{"formula": "Al2Ga4P3As3", "sg": "No. 1", "case": "neutral Ga_Al (next to 1 As and 3 P), 36-atom cell, μ_i = μ_i(pure element)", "xc": "PET-MAD-S 1.6+D3(BJ) (machine-learned potential)", "formation energy [eV]": 0.38}
{"formula": "Hf4CN2", "sg": "No. 67", "case": "neutral V_N (site 2 of 2), 28-atom cell, μ_i = μ_i(pure element)", "xc": "GGA-PBEsol", "formation energy [eV]": 3.45}
{"formula": "GaAl5AsP5", "sg": "Pmm2", "case": "neutral Al-on-P antisite (next to 2 Al and 2 Ga), 24-atom cell, from the pure elements", "xc": "PBE+D3(BJ)", "remark": "doubtful: it includes the strain energy of another functional's geometry", "formation energy [eV]": 3.59}
{"formula": "Al4Zr2C5", "sg": "No. 166", "case": "neutral V_C (next to 3 Al and 3 Zr), 33-atom cell, μ_i = μ_i(pure element)", "xc": "GGA-PBEsol", "formation energy [eV]": 0.73}